Calculated properties

Crystal; Space group; System; Theory; Result
C4H20B4Cl2N2O6; P-1; P = 3 GPa; rVV10; calculated band gap E_g 3.67 eV
Al2AgCu4; R3m; -; EAM (force field); "stiffness matrix element C44 25.63 GPa; Poisson's ratio (Voigt–Reuss–Hill average) 0.383; aggregate compressional wave velocity V_P 4.492 km/s; v_t (polycrystal) 1.954 km/s; Debye characteristic temperature from elastic data 271.2 K"